Computed values

Cmc21 Ge2ON2(110) on P63mc InN(10-10)
functional: r2SCAN+rVV10 with HSE06 band edges
valence band offset ΔEv (positive if lower in InN): -1.76 eV
conduction band offset ΔEc (positive if lower in InN): 2.01 eV

Mg3Sb2(10-11)/CdSnP2(110) interface
functional: r2SCAN+rVV10 with HSE06 band edges
valence band offset ΔEv (positive if lower in CdSnP2): 0.61 eV
conduction band offset ΔEc (positive if lower in CdSnP2): -0.07 eV

Pm-3n W(110) on P-31m SrSb2O6(10-11)
functional: r2SCAN+rVV10 with HSE06 band edges
remark: this method failed a lab check: a barrier's change between two metals on one substrate
electron barrier height: 1.13 eV
hole barrier height: 3.73 eV

a-ZrO2–crystalline Nb3Pt interface, interfacial oxygen 2 nm⁻²
functional: DFT-r2SCAN
remark: a learned potential made the glass
vacuum WF of the gate electrode with the dielectric removed: 4.514 eV
work of adhesion Wad for rigid separation: 3.555 J/m²